Simulation summary

formula	space group	case	functional	computed bandgap [eV]
CoNi3Si4	Pmc21	-1.5% biaxial strain in the (001) plane	DFT (LDA)	0.00